r2SCAN with a full core hole run on amorphous In-Ga-Zn-O (In:Ga:Zn = 5:1:6), O atom (neighbours Zn at 1.82 Å (which has 3 O), In at 2.09 Å (5 O), In at 2.10 Å (5 O)), defect-free quenched configuration #5, spectral broadening 1 eV, measured ZnO peak used as the energy calibration standard (remark: such values missed their lab check; a learned potential made the glass) finished: onset of the O K-edge absorption (where the cross-section reaches 0.25 Mb) = 531.50 eV, centroid of the O K-edge absorption (over 528 to 548 eV) = 538.70 eV, peak energy of the O K-edge absorption (1st of 3 peaks) = 533.5 eV, peak energy of the O K-edge absorption (2nd of 3 peaks) = 537.7 eV, peak energy of the O K-edge absorption (3rd of 3 peaks) = 544.4 eV
r2SCAN with half a core hole run on amorphous InGaO_x (In/Ga = 1/5), O atom (neighbours Ga at 1.85 Å (which has 4 O), Ga at 1.93 Å (5 O), Ga at 1.96 Å (5 O)), defect-free quenched configuration #1, spectral broadening 1 eV, measured ZnO peak used as the energy calibration standard (remark: such values missed their lab check; a learned potential made the glass) finished: onset of the O K-edge absorption (where the cross-section reaches 0.25 Mb) = 532.85 eV, centroid of the O K-edge absorption (over 528 to 548 eV) = 539.51 eV, peak energy of the O K-edge absorption (1st of 3 peaks) = 534.6 eV, peak energy of the O K-edge absorption (2nd of 3 peaks) = 541.9 eV, peak energy of the O K-edge absorption (3rd of 3 peaks) = 544.1 eV
r2SCAN with a full core hole run on amorphous GaZnO_x (Ga/Zn = 5/1), O atom (neighbours Ga at 1.83 Å (which has 4 O), Ga at 1.84 Å (4 O)), defect-free quenched configuration #3, spectral broadening 1 eV, measured ZnO peak used as the energy calibration standard (remark: such values missed their lab check; a learned potential made the glass) finished: onset of the O K-edge absorption (where the cross-section reaches 0.25 Mb) = 532.28 eV, centroid of the O K-edge absorption (over 528 to 548 eV) = 538.05 eV, peak energy of the O K-edge absorption (1st of 3 peaks) = 534.3 eV, peak energy of the O K-edge absorption (2nd of 3 peaks) = 537.6 eV, peak energy of the O K-edge absorption (3rd of 3 peaks) = 542.3 eV
r2SCAN with half a core hole run on amorphous Ga-Zn oxide (Ga:Zn = 2:1), O atom (neighbours Ga at 1.80 Å (which has 4 O), Ga at 1.90 Å (6 O), Zn at 1.99 Å (4 O)), defect-free, quenched sample 2, 1 eV broadening, energy scale calibrated to ZnO's measured peak (remark: such values missed their lab check; a learned potential made the glass) finished: onset of the O K-edge absorption (where the cross-section reaches 0.25 Mb) = 532.56 eV, centroid of the O K-edge absorption (over 528 to 548 eV) = 539.04 eV, peak energy of the O K-edge absorption (1st of 2 peaks) = 535.1 eV, peak energy of the O K-edge absorption (2nd of 2 peaks) = 539.6 eV
r2SCAN with half a core hole run on amorphous In-Ga-Zn oxide (In:Ga:Zn = 2:1:3), O atom (neighbours Ga at 1.91 Å (which has 4 O), Zn at 1.96 Å (4 O), Zn at 2.04 Å (4 O), Zn at 2.07 Å (4 O); 2.21 Å from the defect) at an O vacancy (charge +2; the missing O was bonded to 2 Ga and 2 Zn; nearest metals Ga at 2.1 Å, Zn at 2.2 Å, Zn at 2.4 Å, Ga at 2.4 Å and Zn at 3.2 Å), 1 eV broadening, energy scale calibrated to ZnO's measured peak (remark: such values missed their lab check; a learned potential made the glass) finished: onset of the O K-edge absorption (where the cross-section reaches 0.25 Mb) = 531.88 eV, centroid of the O K-edge absorption (over 528 to 548 eV) = 539.19 eV, peak energy of the O K-edge absorption (1st of 4 peaks) = 534.8 eV, peak energy of the O K-edge absorption (2nd of 4 peaks) = 537.1 eV, peak energy of the O K-edge absorption (3rd of 4 peaks) = 540.0 eV, peak energy of the O K-edge absorption (4th of 4 peaks) = 545.1 eV
LAK with a full core hole on r2SCAN geometries run on amorphous InGaZnO₄ quenched at 270 K/ps, O atom (of those within 4 Å) whose 1s level changes most at an O vacancy (charge 0) (remark: such values missed their lab check; a learned potential made the glass; some sites may ionize in a larger cell; some sites aren't minima in HSE06; some sites include a lasting rearrangement of the glass) finished: onset of the O K-edge absorption (where the cross-section reaches 0.25 Mb, with 1 eV broadening, calibrated to ZnO's measured peak, mean over 32 sites) = 531.59 eV, onset of the O K-edge absorption (where the cross-section reaches 0.25 Mb, with 1 eV broadening, calibrated to ZnO's measured peak, lowest of 32 sites) = 530.49 eV, onset of the O K-edge absorption (where the cross-section reaches 0.25 Mb, with 1 eV broadening, calibrated to ZnO's measured peak, highest of 32 sites) = 532.67 eV, scatter (1σ) of the onset of the O K-edge absorption (over 32 sites) = 0.55 eV, onset of the O K-edge absorption (where the cross-section reaches 0.25 Mb, with 1 eV broadening, calibrated to ZnO's measured peak, mean over the 3 sites where it's bonded to 2 Ga and 1 Zn) = 532.29 eV, onset of the O K-edge absorption (where the cross-section reaches 0.25 Mb, with 1 eV broadening, calibrated to ZnO's measured peak, mean over the 3 sites where it's bonded to 2 In, 1 Ga and 1 Zn) = 531.48 eV
LAK with a full core hole on r2SCAN geometries run on amorphous In-Ga-Zn oxide (In:Ga:Zn = 1:4:1), O atom (of a hydroxyl; neighbours Ga at 1.93 Å (which has 4 O), In at 2.21 Å (5 O); H at 0.974 Å; 0.97 Å from the defect) at interstitial H (charge +1; as a hydroxyl; nearest metals Ga at 2.4 Å, Ga at 2.6 Å, In at 2.6 Å, Zn at 2.8 Å and In at 3.3 Å), 1 eV broadening, energy scale calibrated to ZnO's measured peak (remark: such values missed their lab check; a learned potential made the glass; includes a lasting rearrangement of the glass) finished: onset of the O K-edge absorption (where the cross-section reaches 0.25 Mb) = 533.66 eV, centroid of the O K-edge absorption (over 528 to 548 eV) = 539.26 eV, peak energy of the O K-edge absorption (the only peak) = 535.7 eV
LAK with a full core hole on r2SCAN geometries run on amorphous In-Ga-Zn oxide (In:Ga:Zn = 10:1:1), O atom (neighbours Zn at 2.02 Å (which has 4 O), In at 2.05 Å (5 O), In at 2.12 Å (6 O)), defect-free, quenched sample 6, 1 eV broadening, energy scale calibrated to ZnO's measured peak (remark: such values missed their lab check; a learned potential made the glass) finished: onset of the O K-edge absorption (where the cross-section reaches 0.25 Mb) = 531.16 eV, centroid of the O K-edge absorption (over 528 to 548 eV) = 538.38 eV, peak energy of the O K-edge absorption (1st of 3 peaks) = 532.9 eV, peak energy of the O K-edge absorption (2nd of 3 peaks) = 536.8 eV, peak energy of the O K-edge absorption (3rd of 3 peaks) = 540.4 eV
LAK with a full core hole on r2SCAN geometries run on amorphous InGaO_x (In/Ga = 1/1), O atom (neighbours Ga at 1.83 Å (which has 4 O), Ga at 1.86 Å (5 O), In at 2.16 Å (6 O)), defect-free quenched configuration #6, spectral broadening 1 eV, measured ZnO peak used as the energy calibration standard (remark: such values missed their lab check; a learned potential made the glass) finished: onset of the O K-edge absorption (where the cross-section reaches 0.25 Mb) = 532.78 eV, centroid of the O K-edge absorption (over 528 to 548 eV) = 538.56 eV, peak energy of the O K-edge absorption (1st of 2 peaks) = 534.7 eV, peak energy of the O K-edge absorption (2nd of 2 peaks) = 536.6 eV
LAK with a full core hole on r2SCAN geometries run on amorphous Ga-Zn oxide (Ga:Zn = 1:1), O atom (neighbours Ga at 1.88 Å (which has 4 O), Zn at 1.94 Å (4 O), Zn at 1.95 Å (4 O), Ga at 2.32 Å (5 O)), defect-free, quenched sample 5, 1 eV broadening, energy scale calibrated to ZnO's measured peak (remark: such values missed their lab check; a learned potential made the glass) finished: onset of the O K-edge absorption (where the cross-section reaches 0.25 Mb) = 532.39 eV, centroid of the O K-edge absorption (over 528 to 548 eV) = 538.80 eV, peak energy of the O K-edge absorption (1st of 4 peaks) = 534.1 eV, peak energy of the O K-edge absorption (2nd of 4 peaks) = 537.6 eV, peak energy of the O K-edge absorption (3rd of 4 peaks) = 540.6 eV, peak energy of the O K-edge absorption (4th of 4 peaks) = 543.0 eV
r2SCAN with a full core hole run on amorphous InGaO_x (In/Ga = 1/2), O atom (neighbours Ga at 1.83 Å (which has 4 O), In at 2.12 Å (5 O), In at 2.26 Å (6 O)), defect-free quenched configuration #5, spectral broadening 1 eV, measured ZnO peak used as the energy calibration standard (remark: such values missed their lab check; a learned potential made the glass) finished: onset of the O K-edge absorption (where the cross-section reaches 0.25 Mb) = 532.04 eV, centroid of the O K-edge absorption (over 528 to 548 eV) = 538.01 eV, peak energy of the O K-edge absorption (the only peak) = 533.8 eV
LAK with a full core hole on r2SCAN geometries run on amorphous In-Zn oxide (In:Zn = 2:1), O atom (neighbours Zn at 1.83 Å (which has 3 O), Zn at 1.97 Å (5 O), In at 2.04 Å (4 O); 2.59 Å from the defect) at an O vacancy (charge +2; the missing O was bonded to 1 In and 3 Zn; nearest metals Zn at 1.9 Å, Zn at 2.3 Å, Zn at 2.4 Å, In at 2.5 Å and In at 3.3 Å), 1 eV broadening, energy scale calibrated to ZnO's measured peak (remark: such values missed their lab check; a learned potential made the glass) finished: onset of the O K-edge absorption (where the cross-section reaches 0.25 Mb) = 531.30 eV, centroid of the O K-edge absorption (over 528 to 548 eV) = 538.25 eV, peak energy of the O K-edge absorption (1st of 4 peaks) = 532.8 eV, peak energy of the O K-edge absorption (2nd of 4 peaks) = 536.1 eV, peak energy of the O K-edge absorption (3rd of 4 peaks) = 541.5 eV, peak energy of the O K-edge absorption (4th of 4 peaks) = 545.2 eV
r2SCAN with half a core hole run on amorphous GaZnO_x (Ga/Zn = 1/5), O atom (of a hydroxyl; neighbours Zn at 1.99 Å (which has 4 O), Zn at 2.09 Å (4 O), Zn at 2.10 Å (4 O); H at 0.968 Å; 0.97 Å from the defect) at interstitial H (charge +1; as a hydroxyl; nearest metals Zn at 2.4 Å, Zn at 2.6 Å, Zn at 2.6 Å, Zn at 3.0 Å and Ga at 3.0 Å), broadening width 1 eV, energies corrected to reproduce the experimental peak in ZnO (remark: such values missed their lab check; a learned potential made the glass) finished: onset of the O K-edge absorption (where the cross-section reaches 0.25 Mb) = 534.09 eV, centroid of the O K-edge absorption (over 528 to 548 eV) = 539.95 eV, peak energy of the O K-edge absorption (1st of 2 peaks) = 539.0 eV, peak energy of the O K-edge absorption (2nd of 2 peaks) = 547.1 eV
r2SCAN with a full core hole run on amorphous In-Ga-Zn-O (In:Ga:Zn = 1:3:6), O atom (neighbours Ga at 1.93 Å (which has 4 O), Zn at 1.97 Å (4 O), Zn at 1.99 Å (3 O), In at 2.16 Å (5 O); 2.54 Å from the defect) at an O vacancy (charge +2; the missing O was bonded to 1 Ga and 3 Zn; nearest metals Zn at 2.0 Å, Zn at 2.5 Å, Zn at 2.8 Å, Zn at 2.8 Å and Ga at 3.0 Å), broadening width 1 eV, energies corrected to reproduce the experimental peak in ZnO (remark: such values missed their lab check; a learned potential made the glass; includes a lasting rearrangement of the glass) finished: onset of the O K-edge absorption (where the cross-section reaches 0.25 Mb) = 532.72 eV, centroid of the O K-edge absorption (over 528 to 548 eV) = 538.61 eV, peak energy of the O K-edge absorption (1st of 3 peaks) = 534.2 eV, peak energy of the O K-edge absorption (2nd of 3 peaks) = 538.1 eV, peak energy of the O K-edge absorption (3rd of 3 peaks) = 544.7 eV
LAK with a full core hole on r2SCAN geometries run on amorphous InZnO_x (In/Zn = 1/5), O atom (neighbours Zn at 1.91 Å (which has 3 O), Zn at 1.98 Å (4 O), Zn at 2.05 Å (4 O), In at 2.27 Å (5 O); 1.65 Å from the defect) at an O vacancy (charge +2; the missing O was bonded to 4 Zn; nearest metals Zn at 1.9 Å, Zn at 2.2 Å, Zn at 2.5 Å, Zn at 2.5 Å and Zn at 3.3 Å), broadening width 1 eV, energies corrected to reproduce the experimental peak in ZnO (remark: such values missed their lab check; a learned potential made the glass) finished: onset of the O K-edge absorption (where the cross-section reaches 0.25 Mb) = 531.89 eV, centroid of the O K-edge absorption (over 528 to 548 eV) = 538.53 eV, peak energy of the O K-edge absorption (1st of 3 peaks) = 533.7 eV, peak energy of the O K-edge absorption (2nd of 3 peaks) = 538.7 eV, peak energy of the O K-edge absorption (3rd of 3 peaks) = 546.6 eV
LAK with a full core hole on r2SCAN geometries run on amorphous In-Ga-Zn oxide (In:Ga:Zn = 2:3:1), O atom (neighbours Ga at 1.88 Å (which has 5 O), Ga at 1.89 Å (4 O), In at 2.09 Å (6 O), Zn at 2.27 Å (5 O)), defect-free, quenched sample 8, 1 eV broadening, energy scale calibrated to ZnO's measured peak (remark: such values missed their lab check; a learned potential made the glass) finished: onset of the O K-edge absorption (where the cross-section reaches 0.25 Mb) = 532.47 eV, centroid of the O K-edge absorption (over 528 to 548 eV) = 538.97 eV, peak energy of the O K-edge absorption (1st of 3 peaks) = 534.8 eV, peak energy of the O K-edge absorption (2nd of 3 peaks) = 539.0 eV, peak energy of the O K-edge absorption (3rd of 3 peaks) = 543.9 eV
r2SCAN with a full core hole run on amorphous In-Ga-Zn-O (In:Ga:Zn = 1:2:1), O atom (neighbours Ga at 1.81 Å (which has 4 O), Zn at 1.95 Å (4 O), In at 2.19 Å (6 O)), defect-free quenched configuration #7, spectral broadening 1 eV, measured ZnO peak used as the energy calibration standard (remark: such values missed their lab check; a learned potential made the glass) finished: onset of the O K-edge absorption (where the cross-section reaches 0.25 Mb) = 532.14 eV, centroid of the O K-edge absorption (over 528 to 548 eV) = 538.35 eV, peak energy of the O K-edge absorption (1st of 3 peaks) = 533.9 eV, peak energy of the O K-edge absorption (2nd of 3 peaks) = 537.6 eV, peak energy of the O K-edge absorption (3rd of 3 peaks) = 545.0 eV
LAK with a full core hole on r2SCAN geometries run on amorphous In-Ga-Zn-O (In:Ga:Zn = 1:1:2), O atom (neighbours Ga at 1.96 Å (which has 5 O), Zn at 2.00 Å (4 O), In at 2.06 Å (4 O)), defect-free quenched configuration #8, spectral broadening 1 eV, measured ZnO peak used as the energy calibration standard (remark: such values missed their lab check; a learned potential made the glass) finished: onset of the O K-edge absorption (where the cross-section reaches 0.25 Mb) = 530.71 eV, centroid of the O K-edge absorption (over 528 to 548 eV) = 538.55 eV, peak energy of the O K-edge absorption (1st of 3 peaks) = 534.2 eV, peak energy of the O K-edge absorption (2nd of 3 peaks) = 539.2 eV, peak energy of the O K-edge absorption (3rd of 3 peaks) = 546.0 eV
r2SCAN with a full core hole run on amorphous InZnO_x (In/Zn = 5/1), O atom (neighbours In at 2.14 Å (which has 6 O), In at 2.16 Å (5 O), In at 2.16 Å (6 O), In at 2.32 Å (6 O)), defect-free quenched configuration #1, spectral broadening 1 eV, measured ZnO peak used as the energy calibration standard (remark: such values missed their lab check; a learned potential made the glass) finished: onset of the O K-edge absorption (where the cross-section reaches 0.25 Mb) = 531.52 eV, centroid of the O K-edge absorption (over 528 to 548 eV) = 538.26 eV, peak energy of the O K-edge absorption (1st of 4 peaks) = 533.2 eV, peak energy of the O K-edge absorption (2nd of 4 peaks) = 537.0 eV, peak energy of the O K-edge absorption (3rd of 4 peaks) = 539.0 eV, peak energy of the O K-edge absorption (4th of 4 peaks) = 544.2 eV
r2SCAN with a full core hole run on amorphous InGaO_x (In/Ga = 3/1), O atom (neighbours In at 2.13 Å (which has 6 O), In at 2.14 Å (6 O), In at 2.14 Å (6 O), In at 2.30 Å (6 O)), defect-free quenched configuration #5, spectral broadening 1 eV, measured ZnO peak used as the energy calibration standard (remark: such values missed their lab check; a learned potential made the glass) finished: onset of the O K-edge absorption (where the cross-section reaches 0.25 Mb) = 531.65 eV, centroid of the O K-edge absorption (over 528 to 548 eV) = 538.30 eV, peak energy of the O K-edge absorption (1st of 2 peaks) = 533.1 eV, peak energy of the O K-edge absorption (2nd of 2 peaks) = 538.6 eV
LAK with a full core hole on r2SCAN geometries run on amorphous GaZnO_x (Ga/Zn = 1/2), O atom (neighbours Ga at 1.87 Å (which has 4 O), Zn at 2.00 Å (4 O), Zn at 2.05 Å (4 O), Zn at 2.13 Å (4 O)), defect-free quenched configuration #7, spectral broadening 1 eV, measured ZnO peak used as the energy calibration standard (remark: such values missed their lab check; a learned potential made the glass) finished: onset of the O K-edge absorption (where the cross-section reaches 0.25 Mb) = 532.06 eV, centroid of the O K-edge absorption (over 528 to 548 eV) = 538.73 eV, peak energy of the O K-edge absorption (1st of 3 peaks) = 535.2 eV, peak energy of the O K-edge absorption (2nd of 3 peaks) = 537.8 eV, peak energy of the O K-edge absorption (3rd of 3 peaks) = 544.4 eV
r2SCAN with half a core hole run on amorphous InZnO_x (In/Zn = 1/2), O atom (neighbours Zn at 1.87 Å (which has 3 O), Zn at 1.99 Å (4 O), Zn at 2.00 Å (4 O), Zn at 2.03 Å (4 O); 2.8 Å from the defect) at an O vacancy (charge +2; the missing O was bonded to 1 In and 3 Zn; nearest metals Zn at 1.6 Å, Zn at 2.2 Å, Zn at 2.2 Å, In at 3.2 Å and In at 3.3 Å), broadening width 1 eV, energies corrected to reproduce the experimental peak in ZnO (remark: such values missed their lab check; a learned potential made the glass; includes a lasting rearrangement of the glass) finished: onset of the O K-edge absorption (where the cross-section reaches 0.25 Mb) = 532.07 eV, centroid of the O K-edge absorption (over 528 to 548 eV) = 538.84 eV, peak energy of the O K-edge absorption (1st of 3 peaks) = 535.3 eV, peak energy of the O K-edge absorption (2nd of 3 peaks) = 536.9 eV, peak energy of the O K-edge absorption (3rd of 3 peaks) = 547.2 eV
r2SCAN with half a core hole run on amorphous InGaO_x (In/Ga = 2/1), O atom (of a hydroxyl; neighbours In at 2.09 Å (which has 5 O), In at 2.14 Å (6 O), In at 2.55 Å (6 O); H at 0.992 Å; 0.99 Å from the defect) at interstitial H (charge +1; as a hydroxyl; nearest metals In at 2.5 Å, In at 2.5 Å, In at 2.8 Å, In at 3.0 Å and In at 3.1 Å), broadening width 1 eV, energies corrected to reproduce the experimental peak in ZnO (remark: such values missed their lab check; a learned potential made the glass) finished: onset of the O K-edge absorption (where the cross-section reaches 0.25 Mb) = 533.35 eV, centroid of the O K-edge absorption (over 528 to 548 eV) = 540.00 eV, peak energy of the O K-edge absorption (1st of 2 peaks) = 534.8 eV, peak energy of the O K-edge absorption (2nd of 2 peaks) = 540.8 eV
r2SCAN with half a core hole run on amorphous In-Ga-Zn-O (In:Ga:Zn = 1:3:2), O atom (neighbours Ga at 1.89 Å (which has 5 O), Zn at 1.99 Å (4 O), Zn at 1.99 Å (4 O), Zn at 2.00 Å (4 O)), defect-free quenched configuration #8, spectral broadening 1 eV, measured ZnO peak used as the energy calibration standard (remark: such values missed their lab check; a learned potential made the glass) finished: onset of the O K-edge absorption (where the cross-section reaches 0.25 Mb) = 532.51 eV, centroid of the O K-edge absorption (over 528 to 548 eV) = 539.33 eV, peak energy of the O K-edge absorption (1st of 2 peaks) = 537.1 eV, peak energy of the O K-edge absorption (2nd of 2 peaks) = 539.3 eV
r2SCAN with a full core hole run on amorphous Ga2O3, O atom (neighbours Ga at 1.78 Å (which has 4 O), Ga at 1.97 Å (6 O), Ga at 2.00 Å (6 O)), defect-free, quenched sample 8, 1 eV broadening, energy scale calibrated to ZnO's measured peak (remark: such values missed their lab check; a learned potential made the glass) finished: onset of the O K-edge absorption (where the cross-section reaches 0.25 Mb) = 532.06 eV, centroid of the O K-edge absorption (over 528 to 548 eV) = 538.94 eV, peak energy of the O K-edge absorption (1st of 3 peaks) = 535.0 eV, peak energy of the O K-edge absorption (2nd of 3 peaks) = 539.4 eV, peak energy of the O K-edge absorption (3rd of 3 peaks) = 546.8 eV
r2SCAN with half a core hole run on amorphous In-Ga-Zn-O (In:Ga:Zn = 3:1:1), O atom (neighbours In at 2.10 Å (which has 5 O), In at 2.12 Å (5 O), In at 2.16 Å (6 O)), defect-free quenched configuration #8, spectral broadening 1 eV, measured ZnO peak used as the energy calibration standard (remark: such values missed their lab check; a learned potential made the glass) finished: onset of the O K-edge absorption (where the cross-section reaches 0.25 Mb) = 530.50 eV, centroid of the O K-edge absorption (over 528 to 548 eV) = 538.43 eV, peak energy of the O K-edge absorption (1st of 3 peaks) = 532.8 eV, peak energy of the O K-edge absorption (2nd of 3 peaks) = 536.3 eV, peak energy of the O K-edge absorption (3rd of 3 peaks) = 539.8 eV
r2SCAN with half a core hole run on amorphous In-Ga-Zn-O (In:Ga:Zn = 4:1:1), O atom (neighbours Zn at 1.90 Å (which has 3 O), In at 2.11 Å (5 O), In at 2.14 Å (6 O), In at 2.46 Å (6 O); 2.28 Å from the defect) at an O vacancy (charge +2; the missing O was bonded to 2 In and 1 Zn; nearest metals In at 2.3 Å, Zn at 2.4 Å, In at 2.6 Å, Zn at 2.9 Å and In at 3.1 Å), broadening width 1 eV, energies corrected to reproduce the experimental peak in ZnO (remark: such values missed their lab check; a learned potential made the glass) finished: onset of the O K-edge absorption (where the cross-section reaches 0.25 Mb) = 531.35 eV, centroid of the O K-edge absorption (over 528 to 548 eV) = 538.58 eV, peak energy of the O K-edge absorption (1st of 2 peaks) = 533.4 eV, peak energy of the O K-edge absorption (2nd of 2 peaks) = 538.0 eV
r2SCAN with a full core hole run on amorphous In-Ga-Zn-O (In:Ga:Zn = 2:1:1), O atom (neighbours Ga at 1.84 Å (which has 5 O), Zn at 1.87 Å (4 O), Zn at 1.89 Å (4 O)), defect-free quenched configuration #6, spectral broadening 1 eV, measured ZnO peak used as the energy calibration standard (remark: such values missed their lab check; a learned potential made the glass) finished: onset of the O K-edge absorption (where the cross-section reaches 0.25 Mb) = 532.73 eV, centroid of the O K-edge absorption (over 528 to 548 eV) = 538.94 eV, peak energy of the O K-edge absorption (1st of 3 peaks) = 534.9 eV, peak energy of the O K-edge absorption (2nd of 3 peaks) = 537.4 eV, peak energy of the O K-edge absorption (3rd of 3 peaks) = 542.2 eV
LAK with a full core hole on r2SCAN geometries run on amorphous In-Ga-Zn-O (In:Ga:Zn = 2:1:2), O atom (neighbours Zn at 2.04 Å (which has 5 O), Zn at 2.04 Å (5 O), In at 2.11 Å (5 O), In at 2.13 Å (6 O)), defect-free quenched configuration #5, spectral broadening 1 eV, measured ZnO peak used as the energy calibration standard (remark: such values missed their lab check; a learned potential made the glass) finished: onset of the O K-edge absorption (where the cross-section reaches 0.25 Mb) = 531.77 eV, centroid of the O K-edge absorption (over 528 to 548 eV) = 538.36 eV, peak energy of the O K-edge absorption (1st of 4 peaks) = 533.3 eV, peak energy of the O K-edge absorption (2nd of 4 peaks) = 535.6 eV, peak energy of the O K-edge absorption (3rd of 4 peaks) = 540.3 eV, peak energy of the O K-edge absorption (4th of 4 peaks) = 543.2 eV